First-principles data

## SiI₃(ads) → SiI₂(ads) + I(ads) on hexagonal MoSi₂(101̄1) (Si termination)
harmonic transition-state theory on rev-vdW-DF2 results
remark: this method missed its lab check on barriers; the surface itself rearranges; further bonds break past the saddle
base-10 logarithm of the per-site reverse rate constant in s⁻¹ at 300 °C and unit coverages: 6.2

## the reaction N2H4* → 2 NH2* on Ru(10-15) precovered with 2.2 tmm per nm², 1.35 nm² cell, tmm: trimethylenemethane
harmonic transition-state theory on RPBE//rev-vdW-DF2 results
remark: the layer has a lower arrangement that the search missed; counts from the reactant's rearranged layer; the search may have missed a lower arrangement of the layer
base-10 logarithm of the per-site reverse rate constant in s⁻¹ at 300 °C and unit coverages: -17.8